With r²SCAN, we obtain for Zn4SSe2Te (R3m, #160) an energy of formation of -0.77 eV per atom.
With HSE06, we obtain for a neutral Au interstitial in Ni6AuAg3In2 (P3m1) (36-atom cell) a density of states within about 0.4 eV of the Fermi level of 0.473 states/eV per atom.
Calculations on the point defect Ag_Cd in Zn2SnCdO4 (Pm, #6) (1 of 4 replaced) with r2SCAN+D3(BJ) yield a lattice constant a of 4.842 Å, a lattice constant b of 3.300 Å, a lattice constant c of 7.221 Å, a mean distance from the doped site to its 4 nearest neighbours of 2.411 Å and a change in volume per atom of -1.211 %.
With HSE06, we obtain for PtRuCo5Nb5 (Imm2, #44) (remark: doubtful: it includes the strain energy of another functional's geometry) an energy of mixing from Nb5Ru6Pt and Nb5Co6Pt in the Immm structure of -391.5 meV/atom.
Calculations on Ni7AgAu4In4 (P-43m) with PBEsol yield a density of states within about 0.4 eV of the Fermi level of 0.600 states/eV per atom.
With HSE06, we obtain for the point defect Ca_Rb (10-fold site) in CoRb5TeO2 (P4/mmm, #123) (1 of 20 replaced) a largest spin moment on one atom of 1.954 μB.
With PBEsol, we obtain for CuClI (P-1, #2) a density of states within about 0.2 eV of the Fermi level of 0.542 states/eV per atom, a shear modulus (Hill average) of 8.88 GPa, a Young's modulus (Hill average) of 22.86 GPa, a Poisson's ratio (Hill average) of 0.287, a longitudinal speed of sound in a polycrystal of 2.467 km/s and a transverse speed of sound in a polycrystal of 1.349 km/s.
With WC, we obtain for the point defect S_Se (site 1 of 4) in In2Zn3Se6 (R3, #146) (1 of 18 replaced) (remark: doubtful: it includes the strain energy of another functional's geometry) a substitution energy of -0.18 eV.
With r²SCAN, we obtain for a two-dimensional structure of SnGeBi4Te8 (P2/m, #10) (1L) an ionization potential of 5.05 eV.
With r2SCAN+D3(BJ)-ATM, we obtain for the point defect C_N (site 4 of 4) in Nb3Ta4N7 (P-6m2, #187) (x_C = 3.57%) (remark: doubtful) a net spin moment of the cell of 0.001 μB and a largest spin moment on one atom of 0.000 μB.
Calculations on LaCo4B (P6/mmm) with r²SCAN yield a density of states within about 0.4 eV of the Fermi level of 0.889 states/eV per atom, a spin polarisation near the Fermi level of -59.06 % and a largest spin moment on one atom of 1.965 μB.
Calculations on Cl substituting for Br (3-fold site) in Li2CaBr4 (C2/m) (1 in 20) with HSE06 yield a calculated widest gap near the Fermi level of 5.953 eV and a calculated gap between filled and empty levels of 5.953 eV.
Calculations on Cd substituting for Mg (site 2 of 5) in Mg14InSn (P4/mmm) (1 in 28) with HSE06 yield a substitution energy of -0.29 eV.
With r2SCAN-L, we obtain for the point defect V_Nb (q = 0) (site 2 of 2) in Al12WNb2Ti (Cmm2, #35) (48-site supercell) a density of states within about 0.4 eV of the Fermi level of 0.242 states/eV per atom.
With r²SCAN, we obtain for In3CuAg3 (P6_3/mmc, #194) (remark: doubtful) a density of states within about 0.4 eV of the Fermi level of 0.315 states/eV per atom.
With PBEsol, we obtain for Sn2Ga3Au8 (C2/m, #12) a calculated band gap of 0.00 eV.
With HSE06, we obtain for the point defect Br_S (site 3 of 5) in Zn4Mg4S5Te3 (P3m1, #156) (1 of 15 replaced) a calculated gap between filled and empty levels of 0.000 eV.
Calculations on the (010) surface of BaFeN3 (C2/m) (4.4 Å film) with WC (remark: doubtful: it includes the strain energy of another functional's geometry) yield a surface energy of 0.56 J/m².
With r²SCAN, we obtain for the (11-20) Sn2Pb3Se5 surface (R-3m, #166) (6.4 Å slab) (remark: doubtful: the gap is so narrow that the bands may be crossed or inverted) a calculated band gap of 0.05 eV.
Calculations on K substituting for Ba in BaCaPtAl (R3m) (1 in 7) with PBEsol yield a density of states within about 0.4 eV of the Fermi level of 0.851 states/eV per atom.
Calculations on Cs2NpBr6 (Fm-3m) with r²SCAN yield a largest spin moment on one atom of 3.306 μB.
With HSE06, we obtain for the point defect As_P (site 2 of 3) in Al4InN2P3 (R3m, #160) (x_As = 8.33%) a calculated widest gap near the Fermi level of 0.393 eV and a calculated gap between filled and empty levels of 0.393 eV.
Calculations on the point defect In_As (q = 0) in AlInAsSb (Pmmn, #59) (vs. pure elements, 32 atoms/cell) with PBEsol yield a defect formation energy of 0.15 eV.
With r²SCAN, we obtain for Lu substituting for Sr in CsSrCO3F (Amm2) (1 in 4) a lattice constant a of 5.056 Å, a lattice constant b of 5.290 Å, a lattice constant c of 9.143 Å, a mean distance from the doped site to its 8 nearest neighbours of 2.398 Å and a change in volume per atom of -1.067 %.